Formula; Symmetry; System; Functional; Remark; Result; experiment
BaGeO7Te2; Ama2, orthorhombic; -; DD-r²SCANH with spin-orbit coupling; -; smallest vertical gap relative to the band gap E_g, both from DD-r2SCANH 0.31 eV; -
ruthenium zinc arsenide Ru2ZnAs2; P-4c2, tetragonal; (102) surface; r2SCAN; may be polar; E_surf 1.36 J/m2; -
potassium lithium telluride K5Li2Te2; P4/nmm, tetragonal; -; r2SCAN; -; compression modulus 7 GPa; -
magnesium aluminum oxide Mg2Al2O5; P-3m1, trigonal; -; r2SCAN; -; compression modulus 99 GPa; -
NaBC5; P-6m2, hexagonal; -; HSE06; -; cell volume per atom 11.0 Å³ per atom; -
W3TeSe4S; Cm, monoclinic; -; r²SCAN+rVV10; -; formation energy per atom -0.56 eV per atom; -
ZnTi3O7; R3; -; r²SCANh; -; "calculated direct gap E_g^dir 4.30 eV; crystallographic density D_x 4.38 g cm⁻³; energy relative to the most stable decomposition products 12 meV/atom"; -
Cs2CdSnTe4; C2/c; (100) surface; r²SCAN+rVV10; -; E_surf 0.28 J/m2; -
copper cadmium gallium sulfide CuCdGaS3; Cm, monoclinic; -; HSE06; -; formation energy per atom -0.72 eV per atom; -
CsGaTe2; C2/m; -; a fit to the RPA's screening (on r²SCAN's bands); -; inverse range of the dielectric screening 1.11 Å⁻¹; -
scandium germanide ScGe; Cmcm, orthorhombic; -; isotropic Eliashberg theory in r²SCAN; -; superconducting T_c within the isotropic approximation to Eliashberg theory 0.0 K; -
6H-GaAs; -; -; DEVSIM, from AMSET on HSE06's bands; -; n-channel I_ON 1484 μA/μm; -
HfTi5GaBiH2; P4/mmm; -; PBEsol; -; compression modulus 129 GPa; -
Ac2Ge2O7; P-1, triclinic; -; r2SCAN; -; "shear modulus 34 GPa; Young's modulus 92 GPa"; -
RbBa3Ca12Nb16O48; Pm; -; r2SCAN; -; "crystallographic density D_x 5.30 g cm⁻³; energy relative to the most stable decomposition products 65 meV/atom; atomization energy per atom 6.42 eV per atom; D(E_F) 0.30 per eV per atom"; -
K4TeO5; I4; -; r2SCAN; -; "interband spacing to the next-higher band at the electron band edge 3.63 eV; closest approach in energy of the top valence band to the next lower band around the VBM 0.66 eV; absolute VBM offset between spin channels 0.00 eV; energy separation to the next band at the valence band maximum 0.68 eV"; -
potassium rhodium telluride KRhTe2; R-3m, rhombohedral; -; r²SCANh; -; "calculated direct gap E_g^dir 1.42 eV; calculated energy gap including spin-orbit interaction 0.77 eV; crystallographic density D_x 5.90 g cm⁻³"; -
GeTe; Cmc21; -; r²SCAN+D4; -; formation energy per atom -0.03 eV per atom; GeTe (R3m): formation enthalpy -7.8 kcal/mol (298 K)
cerium palladium oxide CePd6O8; Pm-3, cubic; -; r2SCAN; -; formation energy per atom -1.18 eV per atom; -
lanthanum molybdenum oxide La2MoO6; I41/acd, tetragonal; -; derived from AMSET without the carriers' screening of phonons (r²SCAN's bands fitted to HSE06's, with spin-orbit coupling), and from the phonons' Boltzmann equation (r²SCAN); -; figure of merit zT at 900 K and optimal electron doping, with κ_l scaled from its 300 K value 0.060; -
bismuth niobium oxide BiNbO4; C2/c, monoclinic; (011) surface; r2SCAN; -; E_surf 0.58 J/m2; -
lutetium indium oxide Lu4In2O9; P-3c1, trigonal; -; HSE06; -; calculated band gap E_g 4.27 eV; -
Mo2O3(PO4)2; Fmm2; temperature: 300; r²SCAN+U; -; "phonon thermal conductivity κ_ph in the direction where it is highest, from the Boltzmann equation with r2SCAN+U at 300 K 2.37 W/m-K; average lattice thermal conductivity of the isotopically pure crystal at 300 K (BTE, r2SCAN+U) 1.56 W/m-K; Γ_4ph/Γ_total of heat-carrying phonons at 300 K (r2SCAN+U, BTE) 32.2 %; phonon mean free path at 50% cumulative lattice thermal conductivity at 300 K (BTE, r2SCAN+U) 1.4 nm; lattice thermal conductivity along the a axis at 300 K from the Boltzmann transport equation with r2SCAN+U 1.24 W/m-K; lattice thermal conductivity along the b axis at 300 K (BTE, r2SCAN+U) 2.37 W/m-K"; -
sodium cadmium aluminum telluride NaCd2AlTe4; Pmn21, orthorhombic; -; a fit to the RPA's screening (on r²SCAN's bands); -; inverse range of the dielectric screening 1.10 Å⁻¹; -
lithium bismuth selenide LiBiSe2; P3m1, trigonal; -; r²SCAN+rVV10; -; cell volume per atom 26.1 Å³ per atom; -
rhenium iridium gallium germanide Re2IrGaGe4; P-4n2, tetragonal; -; r2SCAN; -; formation energy per atom -0.04 eV per atom; -
lutetium oxide Lu2O3; Ia-3, cubic; -; MPB, on r²SCAN with the gap of HSE06; -; shortest wavelength with anomalous dispersion in a waveguide 552 nm; -
Fe2Sr3O5Cl2(001) surface; I4/mmm, tetragonal; -; r²SCAN+U; -; E_surf 0.12 J/m2; -
Sn2In4ZnCdAs8; P-42m, tetragonal; -; HSE06 with spin-orbit coupling; -; "SOC-included electronic gap at the HSE06 level 0.17 eV; signed inversion gap at the HSE06 level (positive if normal, negative if inverted) 0.17 eV"; -
Sn2As; P-3m1; (01-11) surface; r²SCAN+rVV10; -; work function Φ 4.24 eV; -
HfGeTe; P4/nmm; -; r²SCAN+rVV10; -; compression modulus 51 GPa; -
Be5CN2; P63mc, hexagonal; -; HSE06; -; cell volume per atom 6.8 Å³ per atom; -